Computed values

crystal  space group  system  method  remark  vacuum work function [eV]
ZrRu2  P63/mmc  (10-10) surface, 13.3 Å film  DFT-PBE  -  3.34
ZrGeSi(010)  Fdd2, no. 43  11.4 Å film  DFT-PBEsol  -  3.62
ReMoW₂S₈  -  2D sheet  r²SCAN+SOC  -  4.37
NbSSe  P3̄m1, no. 164  2D sheet, 1 layer  vdW-DF-cx  doubtful  5.95
RuPt(112̄0)  P6̄m2, no. 187  5.5 Å film  DFT-PBEsol  -  5.00
W2MoN3  Cm  (010) surface, 8.6 Å film  r²SCAN+D3(BJ)-ATM  -  4.48
TiSn₃S₇Se  -  substitutional Sb on the Sn site (SbSn) (next to 5 S and 1 Se) in a sheet, 11.1% Sb  DFT-PBE  -  5.86
LaY  R3m  (11-20) surface, 5.5 Å film  DFT-PBE  -  2.80
PtCuSn₂(101̄0)  P3̄m1, no. 164  14.1 Å film  DFT (LDA)  -  4.60
IrPtSi₂(010)  Pmc2₁, no. 26  12.2 Å film  DFT (LDA)  -  4.80
Si₂CO₂  -  substitutional Al on the Si site (AlSi) in a sheet, 1 in 8  DFT-PBE  doubtful  6.97
Sn₂H  -  2D sheet, with Cl for the outermost H  DFT-PBE  doubtful  6.26